compound & space group & case & functional & remark & result \\
\hline
SnInBaH & P3m1 & germanium atom occupying an indium lattice site, 1 of 9 replaced & r2SCAN & - & calculated highest occupied to lowest unoccupied eigenvalue gap 0.000 eV \\
InAuBa$_2$O$_4$ & P4/mmm & cobalt atom occupying a gold lattice site, 1 of 4 replaced & HSE06 & - & calculated highest occupied to lowest unoccupied eigenvalue gap 2.239 eV; net spin magnetization integrated over the cell 2 Bohr magnetons; maximum atom-resolved spin moment 1.924 Bohr magnetons \\
MoSTe & P-6m2 & - & MS-B86bl & - & calculated highest occupied to lowest unoccupied eigenvalue gap 0.000 eV \\
VPO$_4$F & P-1 & neutral phosphorus monovacancy, supercell of 28 atoms & HSE06 & - & calculated highest occupied to lowest unoccupied eigenvalue gap 1.480 eV; net spin magnetization integrated over the cell 1 Bohr magnetons; maximum atom-resolved spin moment 0.461 Bohr magnetons \\
ReAcMgO$_6$ & P312 & neutral native rhenium interstitial, supercell of 27 atoms & HSE06 & - & calculated highest occupied to lowest unoccupied eigenvalue gap 1.274 eV; net spin magnetization integrated over the cell 1 Bohr magnetons; maximum atom-resolved spin moment 1.540 Bohr magnetons \\
Bi$_2$Ca$_3$Sb & P6$_3$/mcm & titanium atom occupying a calcium lattice site, 16.7% Ti-doped & optB88-vdW & - & calculated highest occupied to lowest unoccupied eigenvalue gap 0.000 eV \\
fergusonite gadolinium niobate & - & rhenium atom occupying a niobium lattice site, 25% Re-doped & DD-RSH-CAM & - & calculated highest occupied to lowest unoccupied eigenvalue gap 3.430 eV; net spin magnetization integrated over the cell 30 Bohr magnetons; maximum atom-resolved spin moment 6.996 Bohr magnetons \\
InGa5As4Sb2 & P3m1 & neutral As-on-Ga antisite (site 2 of 5), 36-atom cell & HSE06 & - & calculated highest occupied to lowest unoccupied eigenvalue gap 0.000 eV; net spin magnetization integrated over the cell 0.000 Bohr magnetons; maximum atom-resolved spin moment 0.000 Bohr magnetons \\
lanthanum fluorosulfide & P-6m2 & oxygen atom occupying a fluorine lattice site, 1 of 18 replaced & HSE06 & doubtful: the run may have ended in a false, metastable or unconverged electronic or spin state & calculated highest occupied to lowest unoccupied eigenvalue gap 0.000 eV \\
Al$_3$In$_3$NP$_5$ & P3m1 & iron atom occupying an aluminum lattice site (site 1 of 3), 1 of 9 replaced & MS-B86bl & doubtful: the cell isn't fully relaxed & calculated highest occupied to lowest unoccupied eigenvalue gap 0.000 eV \\
ordered Mg$_{0.75}$Cd$_{0.25}$Se & P-43m & phosphorus atom occupying a selenium lattice site, 1 of 16 replaced & HSE06 & doubtful: a missing or small moment may come from starting with too little spin, or none & calculated highest occupied to lowest unoccupied eigenvalue gap 0.000 eV \\
RbCrI3 & P-1 & neutral Rb vacancy, 30-atom cell & ωB97X & doubtful & calculated highest occupied to lowest unoccupied eigenvalue gap 4.703 eV \\
Al$_2$Nb$_3$C & P4$_1$32 & manganese atom occupying a niobium lattice site, 1 of 12 replaced & HSEsol & doubtful: the moment doesn't fit the electron count, so bands are partly filled on this k-mesh & calculated highest occupied to lowest unoccupied eigenvalue gap 0.000 eV; net spin magnetization integrated over the cell 3 Bohr magnetons; maximum atom-resolved spin moment 3.691 Bohr magnetons \\
ordered MoS$_{0.5}$Se$_{0.25}$Te$_{1.25}$ & P3m1 & neutral molybdenum monovacancy (site 2 of 4), supercell of 36 atoms & rev-vdW-DF2 & - & calculated highest occupied to lowest unoccupied eigenvalue gap 0.000 eV \\
Ba3Al2Sn3 & P21/m & Sr substituting for Ba (9-fold site), 1 in 12 & PBEsol & - & calculated highest occupied to lowest unoccupied eigenvalue gap 0.000 eV \\
In$_3$Se$_2$S & P3m1 & neutral indium antisite on the selenium site (site 4 of 4), supercell of 48 atoms & B3PW91 & doubtful: the moment doesn't fit the electron count, so bands are partly filled on this k-mesh & calculated highest occupied to lowest unoccupied eigenvalue gap 0.000 eV; net spin magnetization integrated over the cell 0.500 Bohr magnetons; maximum atom-resolved spin moment 0.104 Bohr magnetons \\